{"formula": "SrMo6Se6", "sg": "P-6", "xc": "r²SCAN+rVV10", "total magnetic moment per atom [Bohr magnetons per atom]": 0.00}
{"formula": "Mg₂Ga₂O₅", "sg": "#5", "xc": "DFT-r2SCAN", "total magnetic moment per atom [Bohr magnetons per atom]": 0.00}